Formula & Case & Theory & Closest nonbonded contact between adsorbate H and surface C [Å] & Largest-magnitude change in N-H bond length on adsorption (signed) [Å] \\
\hline
NH$_{3}$ adsorbate on a free graphene layer & molecular adsorption, coverage 0.77 nm⁻² & r²SCAN+rVV10 & 2.86 & 0.001 \\